Calculations on FeIrAl₂(112) surface (I4/mmm, No. 139) with r²SCAN yield a work function Φ of 4.78 eV. With r²SCAN, we obtain for Fe3Ge (Pm-3m) an enthalpy of formation of -0.08 eV atom⁻¹.